Computed values

Task: estimate the HSE06 on r²SCAN geometries result for an O atom (bonded to 3 In and 1 Zn; to 2 In and 1 Zn without the defect; 2.79 Å from the defect) at interstitial H (charge -1; as a hydroxyl; nearest metals Zn at 2.1 Å, In at 2.4 Å, Zn at 2.5 Å, Zn at 2.6 Å and Zn at 2.9 Å) in amorphous indium gallium zinc oxide with an atomic ratio of In:Ga:Zn = 5:1:6 (remark: such values missed their lab check; a learned potential made the glass; the structure isn't a minimum in HSE06; it may ionize in a larger cell; metals trap two of the electrons, and in HSE06 such forms are almost never as stable as charge +1; includes a lasting rearrangement of the glass).
Answer: C_Q(¹⁷O) -1.62 MHz

Q: What does LAK on r²SCAN geometries give for an O atom (bonded to 1 In and 2 Zn; 3.70 Å from the defect) at an O vacancy holding one H (charge +1; as H on metal; the missing O was bonded to 3 In and 1 Zn; nearest metals In at 1.9 Å, In at 2.5 Å, Zn at 2.6 Å, In at 2.7 Å and In at 3.3 Å) in amorphous In-Ga-Zn oxide (In:Ga:Zn = 2:1:1) (remark: such values missed their lab check; a learned potential made the glass; includes a lasting rearrangement of the glass)?
A: The C_Q(¹⁷O) is 3.76 MHz.